Computed values

r2SCAN run on Cu in place of Ni at the Pnma-NiSi(010)/TaN(0001) coincidence interface, the latter Ta-terminated and WC-type, one solute atom per 1.42 nm², matched at 5:19 surface cells, rotated by 7.4°, TaN strained by 3.5% and -3% (remark: not checked against measurements; an idealized interface, with no sites tried inside the TaN) finished: impurity segregation energy at the most favourable site with respect to a substitutional lattice site in bulk NiSi (negative = exothermic) = -0.70 eV
r2SCAN run on Al_Si at the (111) twin boundary of MnP-type NiSi, one solute atom per 1.14 nm² (remark: not checked against measurements) finished: impurity segregation energy at the most favourable site with respect to a substitutional lattice site in bulk NiSi (negative = exothermic) = 0.08 eV